| compound | space group | system | experiment | functional | remark | result |
|---|---|---|---|---|---|---|
| orthorhombic In2ZnRh2La | Cccm | - | - | PET-OMat-S (machine-learned potential) | - | θD^el 233.2 K |
| monoclinic Ge4Sn | C2/m | - | - | rev-vdW-DF2 | - | DOS within ~0.2 eV of EF 0.043 states/eV per atom |
| tetragonal Fr2PIBr4 | I4mm | - | - | PET-MAD-S 1.6 (machine-learned potential) | - | single-crystal elastic constant C44 8.75 GPa; maximum phonon frequency at Γ (simulation cell) 316.1 cm-1; mixing energy relative to Fr2PBr5 and Fr2PI5 in the I4mm structure 11.69 meV/atom; polycrystalline Poisson's ratio ν (Hill average) 0.307; longitudinal acoustic velocity (polycrystalline average) 2.118 km/s; vt (polycrystal) 1.117 km/s |
| tetragonal ZnSc2 | I4/mmm | in the unit cell of Hf2Zn | - | r2SCAN | - | electron-phonon resistivity at 300 K 75.3 μΩ·cm |
| PbMg2H6 | P4/mmm | - | - | r2SCAN | - | electron band mass 0.40 m₀ |
| tetragonal AgH4MoNSe4 | I-4 | - | - | PET-OMAD-S+D3(BJ) (machine-learned potential) | - | volume 16.1 Å³ per atom |
| 1T-PdSe2 | - | P = 1 GPa | - | rVV10 | - | DOS within ~0.2 eV of EF 0.437 states/eV per atom; mean carrier speed at the Fermi energy 5.390 10⁵ m/s |
| monoclinic Ge4S2SeTe | Cm | P = 1.5 GPa | - | B3LYP | - | computed band gap 0.89 eV |
| WZ InAs | - | - | - | vdW-DF3-opt2 | - | lowest zone-center optical phonon frequency (negative if imaginary) 36.57 cm-1 |
| NaCl-type MgTe | - | under biaxial strain of +1.5% in the (111) plane | unstrained MgTe (zincblende, F-43m): band gap 3.4 eV (direct, low temperature) | M06-SX | - | computed band gap 1.13 eV |
| tetragonal Al2BP2As | I-4m2 | uniaxial strain ε = -1% along [100] | - | PBEsol | without LO-TO splitting | highest optical phonon frequency at Γ 632 cm-1 |
| monoclinic Mo3SSe4Te | Cm | under biaxial strain of -3.6% in the (100) plane | - | r2SCAN | - | computed band gap 0.92 eV |